Interstitial K in MgZn3Se4 (space group P-43m) (an ordered alloy) was studied in HSE06 (remark: a lower state may be missing; the carriers may be the host's own; a further charge may be stable; this method missed its lab check), where its most positive thermodynamically stable charge state equals 1 e and its lowest stable charge state equals 0.00 e.
The etch step (*Si)2(*SiCl)SiCl + Cl2(g) → (*Si)2SiCl2 + *SiCl2 (Cl2 breaking the Si-Si dimer bond; biaxially strained by +2%) on chlorine-passivated Si(100)-2×1 surface with one chlorine atom on each dimer atom (1.23 nm² cell) was studied in r2SCAN+rVV10, where its shorter newly formed Si-Cl bond length in the product equals 2.10 Å and its product Si-Cl bond length, longer of two newly formed bonds equals 2.10 Å.